With r2SCAN meta-GGA, we obtain for CaPdGa [P-62m] a states at the Fermi level per eV per atom of its element (Ca 3d) of 0.40, a states at the Fermi level per eV per atom of its element (Pd 4d) of 0.24, a states at the Fermi level per eV per atom of its element (Ga 4s) of 0.077 and a states at the Fermi level per eV per atom of its element (Ga 4p) of 0.90.